First-principles data

r²SCAN predicts that a neutral In-site vacancy (V$_{\mathrm{In}}$) (site 5 of 5) in In$_5$GaPSb$_5$ in No. 8 (periodic cell with 36 atoms) has a mean radial displacement of the defect's first coordination shell (positive outward) of -0.421 Å and a maximum displacement of a host atom from its unrelaxed position of 0.493 Å. r²SCAN predicts that a neutral Ti-on-Sc antisite in ScTi2VO6 in R3 (40-atom cell) (remark: doubtful) has a mean radial displacement of the defect's first coordination shell (positive outward) of -0.048 Å and a maximum displacement of a host atom from its unrelaxed position of 0.085 Å. r²SCAN predicts that a neutral Cu-site vacancy (V$_{\mathrm{Cu}}$) in ScTiCu$_4$Al$_2$ in No. 123 (periodic cell with 32 atoms) has a mean radial displacement of the defect's first coordination shell (positive outward) of -0.026 Å and a maximum displacement of a host atom from its unrelaxed position of 0.141 Å. PBEsol predicts that a neutral vanadium-site vacancy (v$_{\mathrm{V}}$) in Li$_7$VN$_4$ in No. 137 (periodic cell with 48 atoms) has a mean radial displacement of the defect's first coordination shell (positive outward) of 0.297 Å and a maximum displacement of a host atom from its unrelaxed position of 0.360 Å. r²SCAN gives a neutral Nb antisite on the Sn site (Nb$_{\mathrm{Sn}}$) (10-fold site) in NbSn$_5$ in No. 51 (periodic cell with 24 atoms) a mean radial displacement of the defect's first coordination shell (positive outward) of -0.200 Å and a maximum displacement of a host atom from its unrelaxed position of 0.329 Å. r²SCAN gives a neutral Nb-site vacancy (V$_{\mathrm{Nb}}$) in HfTa$_2$Nb$_2$ in No. 166 (periodic cell with 35 atoms) a mean radial displacement of the defect's first coordination shell (positive outward) of -0.228 Å and a maximum displacement of a host atom from its unrelaxed position of 0.697 Å. r²SCAN predicts that a neutral Sn-site vacancy (V$_{\mathrm{Sn}}$) in Hf$_6$MnSn$_2$ in No. 189 (periodic cell with 27 atoms) has a mean radial displacement of the defect's first coordination shell (positive outward) of -0.061 Å and a maximum displacement of a host atom from its unrelaxed position of 0.124 Å. r²SCAN predicts that a neutral P vacancy (site 2 of 5) in Ga8P5As3 in R3m (48-atom cell) has a mean radial displacement of the defect's first coordination shell (positive outward) of -0.146 Å and a maximum displacement of a host atom from its unrelaxed position of 0.465 Å. r²SCAN gives a neutral Ga-site vacancy (V$_{\mathrm{Ga}}$) (site 4 of 4) in ordered In$_{0.2}$Ga$_{0.8}$As$_{0.2}$Sb$_{0.8}$ in No. 8 (periodic cell with 30 atoms) a mean radial displacement of the defect's first coordination shell (positive outward) of -0.219 Å and a maximum displacement of a host atom from its unrelaxed position of 0.510 Å. r²SCAN predicts that a neutral Al-site vacancy (V$_{\mathrm{Al}}$) (site 1 of 3) in In$_2$GaAl$_3$P$_6$ in No. 6 (periodic cell with 24 atoms) has a mean radial displacement of the defect's first coordination shell (positive outward) of -0.014 Å and a maximum displacement of a host atom from its unrelaxed position of 0.296 Å. r²SCAN gives a neutral P antisite on the Al site (P$_{\mathrm{Al}}$) in AlB$_3$PAs$_3$ in No. 6 (periodic cell with 32 atoms) a mean radial displacement of the defect's first coordination shell (positive outward) of 0.042 Å and a maximum displacement of a host atom from its unrelaxed position of 0.309 Å. r²SCAN gives a neutral Ag vacancy (next to 6 Ag and 6 Al) in Ag5Al4 in I4/mmm (27-atom cell) a mean radial displacement of the defect's first coordination shell (positive outward) of -0.043 Å and a maximum displacement of a host atom from its unrelaxed position of 0.099 Å. r²SCAN gives a neutral Mg-site vacancy (V$_{\mathrm{Mg}}$) in ordered CaMg$_{1.5}$Zn$_{0.5}$ in No. 194 (periodic cell with 36 atoms) a mean radial displacement of the defect's first coordination shell (positive outward) of 0.010 Å and a maximum displacement of a host atom from its unrelaxed position of 0.156 Å. r²SCAN gives a neutral Ga-site vacancy (V$_{\mathrm{Ga}}$) in Hf$_3$Ta$_2$Ga$_3$ in No. 162 (periodic cell with 48 atoms) a mean radial displacement of the defect's first coordination shell (positive outward) of -0.034 Å and a maximum displacement of a host atom from its unrelaxed position of 0.105 Å. r²SCAN gives a neutral Hf antisite on the Cu site (Hf$_{\mathrm{Cu}}$) (12-fold site) in Hf$_3$Cu$_4$Si$_2$ in No. 189 (periodic cell with 27 atoms) a mean radial displacement of the defect's first coordination shell (positive outward) of 0.063 Å and a maximum displacement of a host atom from its unrelaxed position of 0.155 Å. r²SCAN predicts that a neutral Hf-site vacancy (V$_{\mathrm{Hf}}$) (site 1 of 2) in Hf$_2$WIrO$_8$ in No. 35 (periodic cell with 24 atoms) has a mean radial displacement of the defect's first coordination shell (positive outward) of 0.174 Å and a maximum displacement of a host atom from its unrelaxed position of 0.257 Å. r²SCAN gives a neutral Mg-site vacancy (V$_{\mathrm{Mg}}$) (next to 10 Mg and 2 Si) in Mg$_{14}$ZnSi in No. 187 (periodic cell with 32 atoms) a mean radial displacement of the defect's first coordination shell (positive outward) of -0.088 Å and a maximum displacement of a host atom from its unrelaxed position of 0.433 Å. r²SCAN predicts that a neutral Pb-on-Te antisite (site 3 of 4) in Pb5SnS2Te4 in Pm (24-atom cell) has a mean radial displacement of the defect's first coordination shell (positive outward) of -0.004 Å and a maximum displacement of a host atom from its unrelaxed position of 0.108 Å. r²SCAN predicts that a neutral P antisite on the Se site (P$_{\mathrm{Se}}$) (site 2 of 2) in Y$_6$GeP$_2$Se$_3$ in No. 2 (periodic cell with 36 atoms) has a mean radial displacement of the defect's first coordination shell (positive outward) of -0.099 Å and a maximum displacement of a host atom from its unrelaxed position of 0.105 Å. r²SCAN gives a neutral Mn antisite on the Ge site (Mn$_{\mathrm{Ge}}$) in La$_2$Mn$_2$CGe$_2$ in No. 12 (periodic cell with 28 atoms) a mean radial displacement of the defect's first coordination shell (positive outward) of -0.086 Å and a maximum displacement of a host atom from its unrelaxed position of 0.323 Å. r²SCAN predicts that a neutral Nb-site vacancy (V$_{\mathrm{Nb}}$) in NbCrN in No. 129 (periodic cell with 24 atoms) has a mean radial displacement of the defect's first coordination shell (positive outward) of 0.049 Å and a maximum displacement of a host atom from its unrelaxed position of 0.080 Å. r²SCAN predicts that a neutral Ga vacancy in Sc2Ga2Al in P4/mbm (30-atom cell) has a mean radial displacement of the defect's first coordination shell (positive outward) of -0.001 Å and a maximum displacement of a host atom from its unrelaxed position of 0.143 Å. r²SCAN gives a neutral As-site vacancy (V$_{\mathrm{As}}$) (site 2 of 2) in Al$_3$As$_2$Sb in No. 186 (periodic cell with 48 atoms) a mean radial displacement of the defect's first coordination shell (positive outward) of -0.147 Å and a maximum displacement of a host atom from its unrelaxed position of 0.414 Å. r²SCAN gives a neutral Li-site vacancy (V$_{\mathrm{Li}}$) in K$_3$LiIrO$_4$ in No. 15 (periodic cell with 36 atoms) a mean radial displacement of the defect's first coordination shell (positive outward) of 0.079 Å and a maximum displacement of a host atom from its unrelaxed position of 0.116 Å. HSE06 gives a neutral Mg-site vacancy (V$_{\mathrm{Mg}}$) (site 3 of 3) in Mg$_3$S$_2$Se in No. 9 (periodic cell with 48 atoms) a mean radial displacement of the defect's first coordination shell (positive outward) of 0.085 Å and a maximum displacement of a host atom from its unrelaxed position of 0.271 Å. r²SCAN gives a neutral Se-site vacancy (V$_{\mathrm{Se}}$) in Hf$_4$AlC$_2$Se in No. 187 (periodic cell with 32 atoms) a mean radial displacement of the defect's first coordination shell (positive outward) of -0.022 Å and a maximum displacement of a host atom from its unrelaxed position of 0.044 Å. r²SCAN gives a neutral Ga-on-Mg antisite in MgZnGa4O8 in R3m (56-atom cell) a mean radial displacement of the defect's first coordination shell (positive outward) of -0.061 Å and a maximum displacement of a host atom from its unrelaxed position of 0.065 Å. r²SCAN gives a neutral Y antisite on the Zn site (Y$_{\mathrm{Zn}}$) in YSc$_2$Zn in No. 123 (periodic cell with 32 atoms) a mean radial displacement of the defect's first coordination shell (positive outward) of 0.221 Å and a maximum displacement of a host atom from its unrelaxed position of 0.446 Å. r²SCAN gives a neutral Rh-site vacancy (V$_{\mathrm{Rh}}$) in Mg$_4$RhGa in No. 140 (periodic cell with 24 atoms) a mean radial displacement of the defect's first coordination shell (positive outward) of 0.037 Å and a maximum displacement of a host atom from its unrelaxed position of 0.048 Å. r²SCAN gives a neutral O vacancy (site 1 of 3) in BaSrSiO4 in P21/m (28-atom cell) a mean radial displacement of the defect's first coordination shell (positive outward) of -0.152 Å and a maximum displacement of a host atom from its unrelaxed position of 0.181 Å. HSE06 predicts that a neutral O-site vacancy (V$_{\mathrm{O}}$) in SrPbTeO$_6$ in No. 149 (periodic cell with 27 atoms) has a mean radial displacement of the defect's first coordination shell (positive outward) of -0.018 Å and a maximum displacement of a host atom from its unrelaxed position of 0.549 Å. r²SCAN gives a neutral Rh antisite on the Ni site (Rh$_{\mathrm{Ni}}$) in YRh$_4$NiGa$_2$ in No. 123 (periodic cell with 32 atoms) a mean radial displacement of the defect's first coordination shell (positive outward) of 0.050 Å and a maximum displacement of a host atom from its unrelaxed position of 0.054 Å.